First-principles data

In5C3P (space group P63mc) by DFT-r2SCAN -> electronic DOS in a window of about ±0.4 eV centered on the Fermi energy 0.070 states/eV per atom
Ru2Ir9Co (space group P4/mmm), +2.4% biaxial strain in the (001) plane by DFT-r2SCAN -> electronic DOS in a window of about ±0.4 eV centered on the Fermi energy 0.900 states/eV per atom, near-EF spin polarization -2.53 %
monoclinic Zr6CN5 (space group C2/m), under uniaxial strain of -2% in the [010] direction by DFT-PBEsol -> electronic DOS in a window of about ±0.4 eV centered on the Fermi energy 0.281 states/eV per atom, E_strained − E_unstrained 6.202 meV atom⁻¹, uniaxial stress σ (positive in tension) -8.193 GPa
tetragonal HfZrPt12In2 (space group I4/mmm) by AM05 -> electronic DOS in a window of about ±0.4 eV centered on the Fermi energy 0.492 states/eV per atom
orthorhombic Pt6Ni5Si (space group Cmmm) by DFT-HSE06 -> electronic DOS in a window of about ±0.4 eV centered on the Fermi energy 0.257 states/eV per atom, near-EF spin polarization -14.66 %, max. atomic spin moment ms 1.323 Bohr magnetons
monoclinic Cu2SiSe3 (space group Cm) by WC -> electronic DOS in a window of about ±0.4 eV centered on the Fermi energy 0.146 states/eV per atom
monoclinic Ta3WB4 (space group Cm), Cm ordering by DFT-r2SCAN -> electronic DOS in a window of about ±0.4 eV centered on the Fermi energy 0.264 states/eV per atom
orthorhombic Zr2MnCu (space group Immm), under biaxial strain of +3% in the (001) plane by SG4 -> electronic DOS in a window of about ±0.4 eV centered on the Fermi energy 0.952 states/eV per atom, E_strained − E_unstrained 17.37 meV atom⁻¹, mean biaxial stress (tension positive) 5.969 GPa